First-principles data

GeTiO4 (space group Pmn21) (on the lattice of GeSiO4) was studied in DFT (LDA), where its calculated smallest direct gap equals 2.366 eV. monoclinic Li3As2SbO6 (space group C2/m, no. 12) (on the lattice of Li3V2SbO6) was studied in DFT (PBE), where its calculated smallest direct gap equals 0.946 eV.